At the r2SCAN level, BN in F-43m (under [100] uniaxial tensile stress) (remark: past the first instability in r2SCAN) shows a length of the most stretched B–N bond at 42.5% tensile strain of 1.823 angstrom, a length of the most stretched B–N bond at 45% tensile strain of 1.843 angstrom, a length of the most stretched B–N bond at 47.5% tensile strain of 1.863 angstrom, a length of the most stretched B–N bond at 50% tensile strain of 1.884 angstrom and a length of the most stretched B–N bond at 52.5% tensile strain of 1.904 angstrom.